Simulation summary

formula & space group & theory & result \\
\hline
RbK2CdBr5 & I4/mcm, tetragonal & r²SCAN + SOC & valence-band spin-splitting energy 0.00 meV; valence-band spin-splitting constant 0.00 eV Å; conduction-band spin splitting Δ_c 0.00 meV; SOC-induced spin-splitting parameter α (conduction band) 0.00 eV Å \\
Hf2Cr4Al3C3 & C2/c & DFT-r2SCAN & magnitude of m_s(Cr) with SOC 1.29 Bohr magnetons \\
Zr2Ga2Al & P4/mbm, tetragonal & DFT-r2SCAN & mean Bader atomic volume of zirconium 16.0 Å^3; mean Bader atomic volume of gallium 22.6 Å^3; mean Bader atomic volume of aluminum 14.2 Å^3 \\
AgPtPS2 & Cmc2_1, orthorhombic & DFT-r2SCAN & bulk modulus K 110 GPa \\
Ca2LaAgF8 & I4/mmm & r²SCAN shifted to the HSE06 gap & ordinary index n_o at 589 nm (E ⊥ c) 1.54; refractive index for 589 nm light polarised parallel to the c-axis 1.55 \\
La12Sn5S28 & P1 & DFT-HSE06 & calculated electronic band gap E_g with SOC included 2.39 eV \\
Ba2Sr2Sb2O & I4/mmm, tetragonal & DFT-HSE06 & calculated smallest direct gap 1.07 eV; calculated electronic band gap E_g with SOC included 0.84 eV; calculated minimum direct band gap with spin-orbit coupling 0.84 eV \\
BaRhGe2 & Cmcm, orthorhombic & DFT-r2SCAN & CIELAB lightness 72; a* value 1; b* (CIELAB color) 9; CIELAB chroma C* 9 \\
NaAgF3 & P2_1/c, monoclinic & DFT-r2SCAN & energy above the convex hull 3 meV/atom; cohesion energy 3.30 eV per atom; mass per unit volume 4.46 g/cm3 \\
Tl2PuTa3O12 & R-3m, rhombohedral & DFT-r2SCAN & electron effective mass in the ab plane 2.4 mₑ; conduction-band effective mass along c 1.2 mₑ \\
ScRh6Ir & Fm-3m & DFT-r2SCAN & absorption cross section per particle volume (C_abs/V) for a small sphere immersed in water, 400 to 700 nm 11 μm²/μm³; absorption cross section per particle volume (C_abs/V) for a small sphere immersed in water, 700 to 1350 nm 1.8 μm²/μm³ \\
FeNi6Ge & P4/mmm, tetragonal & DFT-r2SCAN & magnetic moment per atom 0.79 μB/atom \\